Calculated properties

PBEsol predicts that random substitution of aluminum by osmium in Os₂Al₃ (I4/mmm) (6.0 per 100 lattice sites, or 10% of the Al sites, begun with parallel moments) has a density of states at the Fermi level of 0.44 states/(eV atom).
r2SCAN gives an O vacancy in a stack of amorphous HfO2 between TaN(001) electrodes with 4.8 more O per nm² (4.1 Å from the electrode's outer plane at interface 1, in the amorphous HfO2, at a site bonded to 3 Hf, 8.0×10¹³ per cm²) (remark: one site in one model; includes a wider rearrangement of the stack; only its sign was checked against measurements) an electron Schottky barrier shift (positive if the effective work function rises) of -0.25 eV.
LAK + Landauer transport predicts that the Σ35 (513)[11-2] symmetric tilt grain boundary in L12 Al3Sc (remark: the same calculation in r2SCAN missed its lab check on pure metals' clean boundaries) has a RA of 2.02 fΩ m², an average electron reflection coefficient of 53.5 % and an areal Landauer conductance of 0.2651 ×10¹⁵ S/m².
r²SCAN with spin–orbit coupling predicts that B33 ZrNi (Cmcm) (r2SCAN structure, axes a < c < b) (remark: the lattice has imaginary phonons at 295 K in one or more functionals) has an a-axis ρ₀λ figure of merit in the constant-mean-free-path approximation of 12.3 ×10⁻¹⁶ Ω m², a ρ₀λ product along b (constant mean free path approximation) of 17.6 ×10⁻¹⁶ Ω m², a ρ₀λ product along c (constant mean free path approximation) of 20.2 ×10⁻¹⁶ Ω m² and a product of bulk resistivity and electron mean free path ρ0λ (constant λ, conductivity averaged over directions) of 16.0 ×10⁻¹⁶ Ω m².